Calculations on SnCaF4 (P4/mmm) with PBEsol yield a ΔE_f of -3.07 eV per atom.